Calculated properties

[r2SCAN on r2SCAN+rVV10 geometries] slab model of the orthorhombic Pca21 HfO2 (111) surface (free-standing, 10 cation layers), polarization along c, 1 F⁻ adsorbed on the positive surface and 1 O replaced by F on the negative surface per 45 Å² cell (remark: not checked against measurements): surface formation energy (mean of both faces, relative to the crystal and free HF and H2O at 0 K) = 0.88 J/m², relative energy (references: monoclinic P21/c bulk, free HF and free H2O, 0 K) = 185.2 meV per cation, ΔE_bulk of the parent phase relative to the m-phase (P21/c) = 61.7 meV per cation, reaction energy ΔEr of the bare film with HF, releasing H2O, per pair of charges placed on the faces (negative if exothermic) = -4.490 eV, vacuum level offset ΔE_vac (positive polar face minus negative polar face) = 0.99 eV
[LDA on r2SCAN+rVV10 geometries] slab model of the orthorhombic Pca21 ZrO2 (110) surface (free-standing, 8 cation layers), top and bottom surfaces each losing 3 O per 37 Å² cell and gaining 2 F per O lost, polar direction c (remark: not checked against measurements; it may have no barrier to the lower form; only metastable): surface formation energy (mean of both faces, relative to the crystal and free HF and H2O at 0 K) = -1.06 J/m², relative energy (references: monoclinic P21/c bulk, free HF and free H2O, 0 K) = -268.1 meV per cation, magnitude of the vacuum potential step across the slab = 0.00 eV
[PBEsol on r2SCAN+rVV10 geometries] slab model of the orthorhombic Pca21 Hf0.5Zr0.5O2 (101) surface (free-standing, 8 cation layers), P along c, Hf and Zr in alternate planes, biaxial strain +1.5%, 1 OH⁻ on the positive polar surface and 1 H⁺ on the negative polar surface per 38 Å² cell (remark: not checked against measurements): surface formation energy (mean of both faces, relative to the equally strained crystal and free H2O at 0 K) = 1.18 J/m², energy with respect to strain-free monoclinic bulk (P21/c) and isolated H2O molecules at 0 K = 423.5 meV per cation, parent-crystal energy at the film's strain, referenced to the bulk monoclinic P21/c phase at zero strain = 74.0 meV per cation